Calculated properties

crystal; space group; functional; result
TlSr2Nb3O10; P4/mmm; r²SCAN; calculated least direct gap with spin-orbit coupling 2.33 eV
Pd3Zn2Al; P-3m1; r²SCAN; "absorption of a small sphere in water (400 to 700 nm) 37 μm²/μm³; absorption of a small sphere in water (700 to 1350 nm) 1.7 μm²/μm³"
Ac2O2(CO3); Cmcm; HSE; "calculated least direct gap 5.47 eV; calculated band gap with spin-orbit coupling 5.20 eV; calculated least direct gap with spin-orbit coupling 5.38 eV"
BiCoSe; Pmn21; r²SCAN; "quadrupole coupling size (Co) 10.3 MHz; highest NQR line (Co) 2.10 MHz; field gradient Vzz (Se) 9.35 ×10²¹ V/m²; field gradient's asymmetry (Se) 0.89"